DFT results

formula & symmetry & case & theory & static ε$_{r}$ \\
\hline
SrCdF4 & I41/a & on the lattice of SrZnF4 & r²SCAN & 9 \\